DFT results

1. NaMgIrH6 in P-43m: HSE06 calculated least direct gap 5.04 eV, calculated band gap with spin-orbit coupling 4.65 eV
2. InThMo2N5 in R3, #146: r2SCAN net magnetic moment 0.00 μB/atom